Simulation summary

formula	symmetry	system	theory	remark	result
TaNbO4	C2/m	-	r2SCAN meta-GGA	-	density 6.90 g/cm³; energy above competing phases 59 meV/atom; cohesive energy 7.08 eV/atom
Ti4CoN2	Cmcm	-	r2SCAN meta-GGA	-	largest atomic moment 0.73 μB; magnetisation 0.00 T; size of the spin polarisation at Fermi level 0.00 %; lead of parallel spins over the best other order -5 meV per magnetic atom
hexagonal Mn5Si3	P63/mcm	(0001) surface	r2SCAN meta-GGA	-	work function 3.46 eV
CaV3O7	Pnma	-	r²SCAN+U	the magnetic order is undecided	largest atomic moment 0.71 μB; magnetisation 0.00 T; lead of parallel spins over the best other order -1 meV per magnetic atom
Re2B3	P6_3/mmc	-	r2SCAN meta-GGA	-	calculated band gap 0.00 eV
Zr2AgCd	P4mm	-	a learned potential, on slabs that it relaxed and DFT didn't	-	mean surface energy of the equilibrium shape, from slabs that a learned potential relaxed and DFT didn't 1.61 J/m²; share of the equilibrium shape on its main form of face, from slabs that a learned potential relaxed and DFT didn't 26 %; flatness of the equilibrium shape, from slabs that a learned potential relaxed and DFT didn't 1.35; elongation of the equilibrium shape, from slabs that a learned potential relaxed and DFT didn't 1; sphericity of the equilibrium shape, from slabs that a learned potential relaxed and DFT didn't 0.94
BaIn2Se4	Fddd	point defect Mn_In	the study of a defect (r²SCAN+rVV10, against HSE06's band edges)	-	defect's formation energy in mid-gap, under the growth that favours it 0.24 eV
Ca3Pd2Zn9	Immm	-	r2SCAN meta-GGA	-	energy of formation -0.40 eV/atom